We ran PBEsol on Si: the Si(001) surface with 1 As, 1 P and 3 H added, structure a86f22 and found that its energy from the start is 0.48 eV.